First-principles data

Ti (titanium) in P6₃/mmc, close-packed steps, alternately of type A and type B, between (0001) terraces, not reconstructed, height of one monolayer / RPBE on rescaled PBEsol geometries (remark: not checked against measurements; fitted to a few narrow terraces) / A in the step energy per length β(w) = β_0 + A/w² (w = terrace width) 369 meV Å